First-principles data

[r²SCAN] Fr1 Ga9 K2 in #119: energy above the ground-state hull = 13 meV per atom, mass density = 5.17 g/cc, formation energy per atom including spin-orbit coupling = -0.199 eV per atom
[r²SCAN] NH4BePO4 (ammonium beryllium phosphate) in #33: Vzz at the N nucleus = -0.57 ×10²¹ V/m², ηQ(N) = 0.91, magnitude of the N quadrupole coupling constant = 0.284 MHz, highest N NQR frequency = 0.278 MHz, Vzz at the Be nucleus = 0.114 ×10²¹ V/m², ηQ(Be) = 0.36
[r2SCAN shifted to the HSE06 gap] Dy1 Mo2 O8 Rb1 in #164: long-wavelength limit of the optical refractive index n∞ = 1.78, ε_inf = 3.17, index of refraction at 589 nm = 1.82, long-wavelength Δn = 0.041, birefringence at 589 nm = 0.043, Abbe coefficient = 31
[r²SCAN] Au2 Ba1 Mg1 Si2 in #164: electronic density of states N(EF) with SO coupling = 0.41 per eV per atom
[HSE] Ag1 F6 Li1 Si1 in #163: calculated lowest direct bandgap = 5.40 eV, calculated Eg (with SOC) = 5.31 eV
[r²SCAN] Pm2Sm3PuN6 in C2/m: enthalpy of formation = -1.70 eV per atom
[r²SCAN] Al1 Zn7 in #187: zinc 3d density of states at the Fermi energy per eV per zinc atom = 0.007, aluminum 3p density of states at the Fermi energy per eV per aluminum atom = 0.23
[HSE] As1 Bi1 In2 in #122: calculated Eg (with SOC) = 0.00 eV
[r2SCAN+rVV10] Bi1 Ca1 Sr1 in #129: Re(ε) at 633 nm = 10, imaginary part of the dielectric constant at a wavelength of 633 nm = 6.7
[r2SCAN+rVV10] C9H7BN10 in #2: electron density-of-states effective mass = 9.7 m₀, effective density of states at the conduction band edge at 300 K = 7.6e+20 cm^-3, energy offset of the second conduction band from the first = 0.22 eV, hole effective mass = 14 m₀, density of states effective mass of holes = 9.9 m₀, valence-band effective DOS at 300 K = 7.9e+20 cm^-3
[r2SCAN+rVV10] YB in Cmcm: wavelength of the reflectance dip = 400 nm, reflectivity at the bottom of the spectral dip = 30 %
[r²SCAN] Cl1 Nb3 O7 in #62: me*[001] = 0.43 m₀, electron mass parallel to the b-axis = 0.90 m₀, me* along a = 2.5 m₀
[r²SCAN] spinel MnSc2Se4: number of 3d electrons per manganese atom in filled states = 5.3, normalized first moment of the occupied Mn 3d projected density of states about the VBM = -2.85 eV, number of 3d electrons per scandium atom in filled states = 1.6, number of 4p electrons per selenium atom in filled states = 4.9, normalized first moment of the occupied Se 4p projected density of states about the VBM = -2.33 eV
[r²SCAN] As3 Ga3 Y10 in #189: Vzz at the Ga nucleus = 5.83 ×10²¹ V/m², ηQ(Ga) = 0.03, magnitude of the Ga quadrupole coupling constant = 24.1 MHz, highest Ga NQR frequency = 12.1 MHz, Vzz at the As nucleus = 6.09 ×10²¹ V/m², ηQ(As) = 0.47
[r2SCAN+rVV10] C8H6ClNO3 in #78: energy offset between the first and second valence bands = 0.00 eV
[r²SCAN] Mo1 Pt6 V1 in #12: largest on-site spin moment (sphere-integrated) = 1.63 Bohr magnetons